DFT results

## bcc Mo(110) / 3 atomic planes of N-terminated rock-salt TiN(111) / bcc W(110) junction, ordered bottom → top, 10:9:10 lateral supercell, strained ≤1.1%, close-packed directions in parallel
r²SCAN + Landauer transport results
remark: this method missed its lab check on sharp joins of pure metals; an idealized interface
specific resistance: 2.55 fΩ m²
mean electron reflection probability (incident from the lower Mo): 75.6 %
mean electron reflection probability (incident from the upper W): 66.0 %
Landauer conductance per area: 0.2779 ×10¹⁵ S/m²

## monoclinic HfO2(010) between Pt(111) electrodes, O atom (bonded to 2 Hf at 2.00 to 2.06 Å and 1 Pt at 2.07 Å; 2.0 Å into the monoclinic HfO2(010) from the electrode's outer plane) in a stack
r²SCAN ΔSCF results
remark: atoms' shifts narrowly missed their lab check; one small model of the interface; the shift's zero is unsure by a few tenths of an eV
core-level O 1s binding-energy shift (relative to the mean line 3 to 5.5 Å from the metal in the monoclinic HfO2(010)): -0.41 eV